{"compound": "anatase (TiO2)", "system": "Mn on the Ti site, total spin moment of 3 μB in the 0 charge state and 4 μB in the -1 charge state", "method": "HISS", "remark": "the host also self-traps holes; such values missed their lab check", "vertical emission energy for radiative hole capture at charge state -1 [eV]": 1.24, "vertical optical transition energy for hole ionization at q = 0 [eV]": 3.77}
{"compound": "4H-SiC", "system": "P on the Si site next to a Si vacancy, hk configuration on Si sites, total magnetic moment 2 μ_B for q = -1 and 1 μ_B for q = -2", "method": "r²SCAN", "remark": "such energies were too low in their lab check", "vertical transition energy for radiative electron capture, initial charge state -1 [eV]": 0.38, "optical ionization energy (vertical) for electron detrapping from charge -2 [eV]": 0.93, "vertical emission energy for radiative hole capture at charge state -2 [eV]": 1.67, "vertical optical transition energy for hole ionization at q = -1 [eV]": 2.22}
{"compound": "diamond cubic Si", "space_group": "Fd-3m", "system": "interstitial C, net spin 1 μB at charge +1 and 0 μB at charge 0", "method": "HSE06", "remark": "such energies were too low in their lab check", "vertical transition energy for radiative electron capture, initial charge state +1 [eV]": 0.71, "optical ionization energy (vertical) for electron detrapping from charge 0 [eV]": 0.92, "vertical emission energy for radiative hole capture at charge state 0 [eV]": 0.22, "vertical optical transition energy for hole ionization at q = +1 [eV]": 0.43}
{"compound": "monoclinic ZrO2", "space_group": "P21/c", "system": "Ir on the Zr site, total spin moment of 3 μB in the +2 charge state and 2 μB in the +1 charge state", "method": "DD-r2SCAN", "remark": "the spin is unsure; the host also self-traps holes; such values missed their lab check", "vertical emission energy for radiative hole capture at charge state +1 [eV]": 0.58, "vertical optical transition energy for hole ionization at q = +2 [eV]": 2.31}
{"compound": "beta-Ga2O3", "space_group": "C2/m", "system": "Ca on the Ga site next to an O vacancy, 6 O around the Ga site (mean 2.00 Å) and 3 Ga around the O site (mean 1.87 Å), M = 1 μ_B for charge 0, 0 μ_B for charge -1, charge 0 in its metastable form", "method": "r²SCAN", "remark": "one charge is never the lowest (negative U); the host also self-traps holes; such energies were too low in their lab check", "vertical emission energy for radiative hole capture at charge state -1 [eV]": 0.26, "vertical optical transition energy for hole ionization at q = 0 [eV]": 2.74}
{"compound": "GaAs", "system": "Bi on the Ga site, total spin moment of 1 μB in the +1 charge state and 0 μB in the 0 charge state", "method": "DD-r2SCAN", "remark": "such values missed their lab check", "vertical transition energy for radiative electron capture, initial charge state +1 [eV]": 0.48, "optical ionization energy (vertical) for electron detrapping from charge 0 [eV]": 0.69, "vertical emission energy for radiative hole capture at charge state 0 [eV]": 0.66, "vertical optical transition energy for hole ionization at q = +1 [eV]": 0.86}
{"compound": "C", "space_group": "Fd-3m", "system": "Be on C's site next to interstitial H, net spin 1 μB at charge 0 and 0 μB at charge -1", "method": "r²SCAN", "remark": "such energies were too low in their lab check", "vertical transition energy for radiative electron capture, initial charge state 0 [eV]": 3.67, "optical ionization energy (vertical) for electron detrapping from charge -1 [eV]": 3.98, "vertical emission energy for radiative hole capture at charge state -1 [eV]": 0.38, "vertical optical transition energy for hole ionization at q = 0 [eV]": 0.69}
{"compound": "AlN", "system": "Ir on the Al site, total spin moment of 0 μB in the +2 charge state and 1 μB in the +1 charge state", "method": "r²SCAN", "remark": "such energies were too low in their lab check", "vertical transition energy for radiative electron capture, initial charge state +2 [eV]": 3.06, "optical ionization energy (vertical) for electron detrapping from charge +1 [eV]": 4.46, "vertical emission energy for radiative hole capture at charge state +1 [eV]": 0.45, "vertical optical transition energy for hole ionization at q = +2 [eV]": 1.85}
{"compound": "monoclinic HfO2", "space_group": "P21/c", "system": "vacancy of O next to interstitial H, on the O site with 3 Hf neighbours at a mean 2.08 Å, net spin 1 μB at charge +2 and 0 μB at charge +1, in a metastable form at charge +2", "method": "DD-r2SCAN", "remark": "one charge is never the lowest (negative U); the pair isn't bound at some charges; such values missed their lab check", "vertical transition energy for radiative electron capture, initial charge state +2 [eV]": 4.71}
{"compound": "HfZrO4", "space_group": "Pc", "system": "Ti on the Hf site, total spin moment of 0 μB in the 0 charge state and 1 μB in the -1 charge state", "method": "HSE06", "remark": "such energies were too low in their lab check", "vertical transition energy for radiative electron capture, initial charge state 0 [eV]": 0.79, "optical ionization energy (vertical) for electron detrapping from charge -1 [eV]": 2.99}
{"compound": "beta-Si3N4", "system": "antisite Si on the N sublattice next to H in an interstitial position, N sublattice position coordinated by 3 Si atoms, mean separation 1.74 Å, total spin magnetization 1 μB (charge state +1), 0 μB (charge state 0)", "method": "r²SCAN", "remark": "one charge is never the lowest (negative U); such energies were too low in their lab check", "vertical transition energy for radiative electron capture, initial charge state +1 [eV]": 2.81, "vertical optical transition energy for hole ionization at q = +1 [eV]": 2.18}
{"compound": "sapphire (Al2O3)", "system": "Be on the Al site, total spin moment of 1 μB in the 0 charge state and 0 μB in the -1 charge state", "method": "r²SCAN", "remark": "such energies were too low in their lab check", "vertical transition energy for radiative electron capture, initial charge state 0 [eV]": 5.45, "vertical optical transition energy for hole ionization at q = 0 [eV]": 1.70}